Computed values

Q: What does DFT-r2SCAN give for ZnO (P63mc) with V on 1.39% of the Zn sites (5.9×10²⁰ cm⁻³) (periodic array of neutral dopants, at the undoped r2SCAN lattice, no spin-orbit coupling) (remark: not checked against measurements)?
A: The band center of the lowest majority-spin V d-derived CB state above the valence-band maximum is 1.32 eV, the low-energy edge of the first majority-spin vanadium d level in the conduction band, referenced to the valence band top is 1.32 eV, the top of the lowest V d level in the majority-spin channel of the conduction band above the valence band maximum is 1.32 eV, the electron filling of the lowest-lying majority-spin vanadium d level within the conduction band is 100 % and the V weight of the lowest majority-spin V d level in the conduction band is 81 %.